First-principles data

Crystal	Symmetry	Case	Theory	Remark	Ionisation energy [eV]
β-SnF2	P212121	(001) surface, ending in F over Sn, from the bulk band edges	DFT-HSE06	-	6.25
Mg<sub>2</sub>SeS(10-11)	R-3m	a half layer of Se termination above Mg, from the bulk band edges	DFT-HSE06	-	6.18
In<sub>2</sub>AsP(001)	P-4m2	a half layer of In termination above P, from the bulk band edges	r2SCAN+rVV10	-	4.90
SrNi2V2O8	I41cd	(110) surface, ending in half a plane of O over O (out of NiV2O4), NiV2O3 (out of NiV2O4), half a plane of O, O, Sr2Ni2O2, O and 2 O, from the bulk band edges	DFT-HSE06	-	9.23
La<sub>2</sub>Zr<sub>2</sub>O<sub>5</sub>Se<sub>2</sub>(001)	I4/mmm	Se termination above La, from the bulk band edges	DFT-r2SCAN	-	6.11
La<sub>2</sub>SnO<sub>5</sub>(001)	Pnma	O termination above O and Sn, from the bulk band edges	DFT-HSE06	-	6.58
LaYV<sub>2</sub>O<sub>8</sub>(100)	I-4m2	2 O termination above LaYV<sub>2</sub>O<sub>4</sub>, from the bulk band edges	DFT-HSE06	-	8.49
β-V<sub>2</sub>O<sub>5</sub>(102)	P2<sub>1</sub>/m	O termination above V, O, O, O, 2 O, 2 V, 2 O, V and O, from the bulk band edges	r2SCAN+rVV10	-	8.85
Cu2HgSiSeS3	Cm	(110) surface, ending in half a plane of Hg over Se, from the bulk band edges	DFT-r2SCAN	-	4.92
AgMgNiF<sub>6</sub>(001)	C2/c	a half layer of Ag termination above 3 F, from the bulk band edges	DFT-HSE06	-	8.73
weberite-type Pr<sub>3</sub>NbO<sub>7</sub>(101)	-	a half layer of O termination above O and O, from the bulk band edges	DFT-r2SCAN	4f levels left out	6.28
BaSeO<sub>3</sub>(10-1)	P2<sub>1</sub>/m	Se termination above 2 O, from the bulk band edges	DFT-HSE06	-	6.63
C12H8Hg2I4N6	P-1	(111) surface, ending in I (out of C2N2I) over I, Hg, 2 H, H, C2N2 (out of C2N2I) and CN, from the bulk band edges	r2SCAN+rVV10	-	6.71
C17H9Cl2NO3Pb	P-1	(100) surface, ending in H over Cl, from the bulk band edges	r2SCAN+rVV10	-	6.24
Ba<sub>3</sub>B<sub>6</sub>O<sub>11</sub>F<sub>2</sub>(100)	P2<sub>1</sub>	O termination above 2 Ba, from the bulk band edges	DFT-HSE06	-	5.91
Ag<sub>2</sub>PdSnF<sub>8</sub>(010)	P-1	Ag termination above F, from the bulk band edges	DFT-r2SCAN	-	6.61